First-principles data

Mo<sub>2</sub>Au<sub>2</sub>CoTe<sub>5</sub> in R-3m was studied in r2SCAN+rVV10, where its volume per atom equals 23.6 Å³ per atom.